r²SCAN+rVV10 predicts that Dy3SnSe2 (Immm) has an elongation of the Wulff polyhedron of 1.05, a Wulff shape flatness of 1.018, a Wulff-averaged surface energy of 0.79 J m⁻², a formation energy ΔE$_{f}$ for a 5 nm crystallite of -1.522 eV per atom and a sphericity of the Wulff shape of 0.82.
r²SCAN+rVV10 gives stannite-type Cu$_{2}$ZnSnSe$_{4}$ an elongation of the Wulff polyhedron of 1, a Wulff shape flatness of 1.24, a Wulff area fraction of the main facet family of 27 %, a Wulff-averaged surface energy of 0.57 J m⁻², a formation energy ΔE$_{f}$ for a 5 nm crystallite of -0.355 eV per atom and a sphericity of the Wulff shape of 0.95.